First-principles data

H interstitial in amorphous InGaZnO₄ (cooling rate 3 K/ps), simulation cell of 168 atoms, sample ID 7 / r2SCAN + transition-state theory (remark: a learned potential made the glass; not checked against measurements) / D(H⁺)/D(D⁺) at 100 °C: 2.6 / D(H⁺)/D(D⁺) at 200 °C: 2.1 / D(H⁺)/D(D⁺) at 300 °C: 1.9 / D(H⁺)/D(D⁺) at 400 °C: 1.9
gaseous HfCp(NMe2)2, name: (cyclopentadienyl)bis(dimethylamido)hafnium / ωB97M-V without VV10//ωB97X-D3(BJ) / permanent dipole moment (PDM): 0.25 D
Al₇BN₈ (space group Cm), Mo dopant on a B site, atomically ordered alloy, each species in equilibrium with its pure elemental phase / r2SCAN with HSE06 band edges (remark: not checked against measurements) / E_form (EF at midgap): 1.46 eV / q minimizing the formation energy E_f(q) at EF = Eg/2 above the VBM: 1 e
bulk InF3 (space group R-3c), etch reaction InF3(s) + 2 pyridine(g) → InF3(py)2(g) (py = pyridine) / ωB97M-V//r2SCAN+rVV10 (remark: only r2SCAN+rVV10 has a lab check's verdict) / energy of the overall reaction per atom removed: 0.72 eV
gas-phase DEA channel CF₃CH=CF₂ + e⁻ → CF₃CCF₂⁻ + H, parent molecule: 1,1,3,3,3-pentafluoropropene / B2GP-PLYP-D3(BJ)//ωB97X-D3(BJ) (remark: not checked against measurements) / minimum energy thermochemically required for the reaction at 0 K: 2.03 eV
a-InGaZnO (In:Ga:Zn = 3:1:1), O atom (bonded to 3 In; 3.23 Å from the defect) at an O vacancy holding one H (charge -1; as H on metal; the missing O was bonded to 3 In and 1 Ga; nearest metals Ga at 1.7 Å, In at 2.4 Å, In at 2.6 Å, In at 2.9 Å and In at 3.4 Å) / HSE06 on r2SCAN geometries (remark: such values missed their lab check; a learned potential made the glass; it may ionize in a larger cell; metals trap two of the electrons, and in HSE06 such forms are almost never as stable as charge +1; includes a lasting rearrangement of the glass) / ¹⁷O quadrupole coupling C_Q (eQV_zz/h): 5.10 MHz
Al (aluminum) (space group Fm3̄m), (111) cleavage with Cu replacing Al atoms at the fracture plane, Cu areal density 3.63 nm⁻², i.e. 1 per 4 in-plane primitive cells, uncharged cell, interlayer spacing 2.30 Å at the cut / r2SCAN / cleavage stress σ at an opening of 2.2 Å (unrelaxed): 2.45 GPa
gaseous Bi(NH2)2, name: diamidobismuth / ωB97M-V//ωB97X-D3(BJ) / bismuth 6p content of the orbital vacated by vertical electron removal: 80 % / nitrogen 2p content of the orbital vacated by vertical electron removal: 15 % / RMS radius of the vertically ionized orbital: 1.9 angstrom
clean (100)-oriented TiN surface, surface Ti atom (bonded to 5 N, and to O of the adsorbate; 0.1 Å above the adsorbate-free surface's top heavy atom; one of 2 alike) beside the adsorbed product of the step MoO2Cl* → MoO2* + Cl* (earlier: MoO2Cl2 dissociates at its bond to Cl), surface coverage 0.86 nm⁻² / PBEsol ΔSCF on r2SCAN+rVV10 geometries (remark: its lab check passed, but had no case like this; its calibration, in a metal, may not carry over; the product may have lower forms) / Ti 2p3/2 BE (vs. EF, one-point calibration to experiment): 455.14 eV
CN adsorbed on Al/Ir-terminated IrAl(110), lateral cell area: 1.02 nm² / RPBE//rev-vdW-DF2 (remark: not checked against measurements) / E_f/adsorbate (mean) at 1.0 per nm², gas references CH₄, NH₃ and H₂: 2.62 eV / E_f/adsorbate (mean) at 2.0 per nm², gas references CH₄, NH₃ and H₂: 2.67 eV / E_f/adsorbate (mean) at 2.9 per nm², gas references CH₄, NH₃ and H₂: 2.62 eV / E_f/adsorbate (mean) at 3.9 per nm², gas references CH₄, NH₃ and H₂: 2.59 eV / E_f/adsorbate (mean) at 5.9 per nm², gas references CH₄, NH₃ and H₂: 2.69 eV / E_f/adsorbate (mean) at 6.8 per nm², gas references CH₄, NH₃ and H₂: 2.80 eV
ZrN (zirconium mononitride) (space group Fm3̄m), Ni impurity, chemical potentials bounded by the elemental phases or spontaneous vacancy formation, competing compounds not considered / PBEsol on r2SCAN geometries (remark: the same calculation in r2SCAN missed its lab check) / equilibrium Ea for Zr-vacancy-assisted diffusion from the ground-state site, Zr-rich: 7.81 eV / equilibrium activation energy for diffusion by the N vacancy mechanism, relative to its most stable site (Zr-rich limit): 2.99 eV / equilibrium activation energy for diffusion by the Zr vacancy mechanism, relative to its most stable site (N-rich limit): 2.68 eV / equilibrium Ea for N-vacancy-assisted diffusion from the ground-state site, N-rich: 9.76 eV
Si(111) with one F on each top Si atom, etch step (*Si)3Si• + C2F6(g) → (*Si)3SiF + CF3(CF2)(g) (the dangling bond taking F from C2F6), A = 1.15 nm² per surface cell / HSE06-D3(BJ)//r2SCAN+rVV10 with a CCSD(T) cluster correction (remark: not checked against measurements) / adsorption energy of the reactant in the initial state, negative when bound: -0.18 eV / reaction energy from the separated reactants to the separated products: -0.31 eV / energy change from the separated reactants to the products as adsorbed, desorption not included: -0.45 eV / desorption energy (E_des) of the gas-phase product: 0.14 eV
N on O's site in amorphous In-Ga-Zn oxide (In:Ga:Zn = 1:2:1), at an O site originally bonded to Ga at 1.84 Å, Ga at 1.93 Å, In at 2.10 Å, Zn at 2.30 Å / HSE06 (remark: a learned potential made the glass; not checked against measurements, and a related check on crystals missed; the RPA puts such levels lower in energy; one site in one model) / transition level (+/-) below Ec: 1.06 eV
β-silicon carbide, Cr interstitial / r2SCAN with HSE06 band edges (remark: a lower state may be missing; less sure for a partly filled d or f shell; an unsure finite-size correction) / triple donor level (3+/2+) above Ev: 0.40 eV / triple donor level (3+/2+) below Ec: 1.82 eV
reaction of adsorbed MoBr₂ with adsorbed H to produce adsorbed MoBr and HBr on the Mo/N-terminated (001) surface of β-Mo₂N / rev-vdW-DF2 (remark: this method missed its lab check; the program warned about an electronic state; only an estimate, as no saddle converged) / energy barrier measured from the isolated adsorbed reactants: 2.47 eV
gaseous SnCl3(OCH2CF3), name: trichloro(2,2,2-trifluoroethoxo)tin / ωB97M-V//ωB97X-D3(BJ) / cation relaxation energy (E_relaxed − E_neutral geometry): -0.83 eV / energy change on structural relaxation of the anion after vertical electron attachment: -1.41 eV